When spinel Y2CdS4 (Fd-3m) is calculated with G0W0 from r²SCAN, the G₀W₀ onset energy for fast impact ionization by hot electrons is 7.61 eV, the calculated G0W0 band gap used for the impact ionization rates is 2.70 eV, the onset energy of fast impact ionization for holes (G0W0) is 11.4 eV and the one-shot GW lifetime of electrons 15 eV above the bottom of the conduction band is 0.72 fs.